r2SCAN predicts that Sb2O(SO4)(TeO3) (space group P-1) has a heat of formation of -1.4 eV per atom.
HSEsol predicts that Zn4Te3S (space group Pmn21) has a heat of formation of -0.7 eV per atom.
r2SCAN gives CaNi4O6 (space group Cmcm) a heat of formation of -1.5 eV per atom.
r2SCAN gives Cr3AlC2 (space group P-6m2) (without spin polarization) a heat of formation of 0.1 eV per atom.